Calculated properties

1. adsorbate-free Ru(0001), one impact of a neutral 25 eV Ar atom, incident along the normal, on a line that passes 1.49 Å from Ru at the top and 1.54 Å from Ru at the top, slab at 0 K, depths below the host's highest atom, negative above it: r²SCAN molecular dynamics (remark: one trajectory, not a mean) depth of the projectile (at 1.2 fs) -3.82 Å, depth of the projectile (at 7.1 fs) -3.17 Å, depth of the projectile (at 13 fs) -2.52 Å, depth of the projectile (at 19 fs) -1.87 Å, depth of the projectile (at 25.4 fs) -1.23 Å, depth of the projectile (at 31.9 fs) -0.74 Å
2. initially bare Cu(111) after adding 9.1 Cl per nm², one impact of a neutral 15 eV Ar atom, incident along the normal, aimed at a point 0.1 Å from the highest atom, which is Cl, on a line that passes 0.11 Å from Cl 1.6 Å above the top and 1.10 Å from Cu 0.4 Å below the top, slab at 0 K, depths below the host's highest atom, negative above it: r²SCAN molecular dynamics (remark: one trajectory, not a mean) depth of the projectile (at 1.3 fs) -5.26 Å, depth of the projectile (at 8.9 fs) -4.61 Å, depth of the projectile (at 16.7 fs) -3.96 Å, depth of the projectile (at 25.1 fs) -3.33 Å, depth of the projectile (at 29.5 fs) -3.09 Å, depth of the projectile (at 58.3 fs) -3.00 Å
3. MoS2 monolayer, one impact of a neutral 25 eV Ne atom, incident along the normal, aimed at a point 0.1 Å from the highest Mo atom, on a line that passes 1.77 Å from S at the top and 1.80 Å from S at the top, slab at 0 K, depths below the host's highest atom, negative above it: r²SCAN molecular dynamics (remark: one trajectory, not a mean) depth of the projectile (at 32.2 fs) -0.19 Å, depth of the projectile (at 40.3 fs) -0.85 Å, depth of the projectile (at 47.9 fs) -1.50 Å, depth of the projectile (at 55.2 fs) -2.15 Å
4. Si0.5Ge0.5(100)-(2×1), with one Cl on each dimer atom, one impact of a neutral 50 eV Ar atom, incident at 75° from the normal, on a line that passes 1.85 Å from Cl 1.9 Å above the top and 1.08 Å from Cl 2.0 Å above the top, slab at 0 K, depths below the host's highest atom, negative above it: r²SCAN molecular dynamics (remark: one trajectory, not a mean) depth of the projectile (at 25.9 fs) -4.37 Å, depth of the projectile (at 30.1 fs) -4.21 Å, depth of the projectile (at 68.2 fs) -2.99 Å, depth of the projectile (at 84.8 fs) -2.86 Å, depth of the projectile (at 104 fs) -3.16 Å, depth of the projectile (at 140.4 fs) -4.22 Å
5. bare (100) face of Ge with tilted dimers in p(2×2) periodicity, one impact of a neutral 50 eV Ar atom, incident along the normal, on a line that passes 0.78 Å from Ge 3.0 Å below the top and 1.28 Å from Ge 4.4 Å below the top, slab at 0 K, depths below the host's highest atom, negative above it: r²SCAN molecular dynamics (remark: one trajectory, not a mean) depth of the projectile (at 26.7 fs) 1.62 Å, depth of the projectile (at 30 fs) 1.98 Å, depth of the projectile (at 89.8 fs) 2.51 Å, depth of the projectile (at 218.1 fs) 4.30 Å, depth of the projectile (at 419.1 fs) 1.14 Å, depth of the projectile (at 608.1 fs) -2.18 Å
6. a-Si3N4 with F and NH after structural rearrangement, one impact of a neutral 50 eV Ar atom, incident at 55° from the normal, on a line that passes 0.90 Å from H 0.7 Å above the top and 0.89 Å from N at the top, slab at 0 K, depths below the host's highest atom, negative above it: r²SCAN molecular dynamics (remark: one trajectory, not a mean; a learned potential made the glass) depth of the projectile (at 22.6 fs) -0.08 Å, depth of the projectile (at 28.7 fs) 0.34 Å, depth of the projectile (at 63.4 fs) 0.88 Å, depth of the projectile (at 100.7 fs) -0.12 Å, depth of the projectile (at 131.2 fs) -1.18 Å, depth of the projectile (at 173.2 fs) -2.67 Å
7. unterminated α-Al2O3(0001), one impact of a neutral 25 eV Ar atom, incident along the normal, on a line that passes 0.74 Å from O 0.1 Å below the top and 1.36 Å from Al at the top, slab at 0 K, depths below the host's highest atom, negative above it: r²SCAN molecular dynamics (remark: one trajectory, not a mean) depth of the projectile (at 72 fs) -1.00 Å, depth of the projectile (at 90.6 fs) -1.59 Å, depth of the projectile (at 109.1 fs) -2.22 Å, depth of the projectile (at 126.5 fs) -2.85 Å, depth of the projectile (at 142.9 fs) -3.44 Å